Simulation summary

* UCuGe (P-6m2): GGA-PBEsol volume 18.3 Å³/atom